DFT results

* Nb3Au2 [I4/mmm], +2.4% biaxial strain in (001), no Poisson relaxation: MACE-MPA-0 (machine-learned potential) energy relative to the unstrained cell 24.08 meV/atom, mean in-plane stress, positive in tension 8.120 GPa
* BeGaAlSe4 [I-4], +1.6% biaxial strain in the (001) plane: WC energy relative to the unstrained cell 2.374 meV/atom, mean in-plane stress, positive in tension 1.115 GPa
* BaIrGe [P4/nmm], +1.5% biaxial strain in the (001) plane: SevenNet-0 (machine-learned potential) energy relative to the unstrained cell 1.272 meV/atom, mean in-plane stress, positive in tension 0.533 GPa
* InAl3P4 [P3m1], +2.25% shear strain between [0001] and [1-100]: PET-MAD-S 1.6 (machine-learned potential) energy relative to the unstrained cell 1.255 meV/atom, shear stress 0.797 GPa
* BaIrSiO6 [P312], -1% axial strain in the [11-20] direction: SevenNet-l3i5 (machine-learned potential) energy relative to the unstrained cell 0.559 meV/atom, uniaxial stress, positive in tension -1.244 GPa
* Sn5Ge2Si3 [Imm2], -1.6% biaxial strain in the (100) plane: GFN1-xTB (tight binding) energy relative to the unstrained cell 2.792 meV/atom, mean in-plane stress, positive in tension -0.886 GPa
* Hf3S3SeTe2 [P31m], +2.25% shear strain between [11-20] and [0001]: r2SCAN+D3(BJ) energy relative to the unstrained cell 0.362 meV/atom, shear stress 0.193 GPa
* barium zinc oxide [Cmcm], +3% biaxial strain in (010), no Poisson relaxation: DFT-r2SCAN energy relative to the unstrained cell 17.57 meV/atom, mean in-plane stress, positive in tension 5.938 GPa
* wurtzite beryllia, +2% biaxial strain in (10-10), no Poisson relaxation: PET-MAD-S 1.6 (machine-learned potential) energy relative to the unstrained cell 9.097 meV/atom, mean in-plane stress, positive in tension 10.15 GPa
* NaLi2AcP2 [P-3m1], -4.5% biaxial strain in (0001), no Poisson relaxation: SCAN+rVV10 energy relative to the unstrained cell 40.72 meV/atom, mean in-plane stress, positive in tension -8.264 GPa
* MgZn2Se3 [I-4m2], biaxially strained by -2% in the (001) plane: DFT-PBEsol energy relative to the unstrained cell 4.219 meV/atom, mean in-plane stress, positive in tension -1.407 GPa
* ordered Si0.5Sn0.5 [P63mc], biaxially strained by +1% in the (0001) plane: DFT-r2SCAN energy relative to the unstrained cell 2.526 meV/atom, mean in-plane stress, positive in tension 1.461 GPa
* zinc-blende Si0.5Ge0.5 [F-43m], +1% axial strain in the [110] direction: Tersoff (force field) energy relative to the unstrained cell 0.966 meV/atom, uniaxial stress, positive in tension 1.458 GPa
* KAgF2 [P63/mmc], +3% biaxial strain in (11-20), no Poisson relaxation: vdW-DF-cx energy relative to the unstrained cell 9.065 meV/atom, mean in-plane stress, positive in tension 2.755 GPa
* zinc telluride [P6422], +2.4% biaxial strain in (11-20), no Poisson relaxation: SevenNet-0+D3(BJ) (machine-learned potential) energy relative to the unstrained cell 9.786 meV/atom, mean in-plane stress, positive in tension 2.498 GPa
* SrH2PbO2BrCl [Cm], +2% axial strain in the [100] direction: DFT-PBEsol energy relative to the unstrained cell 0.734 meV/atom, uniaxial stress, positive in tension 0.641 GPa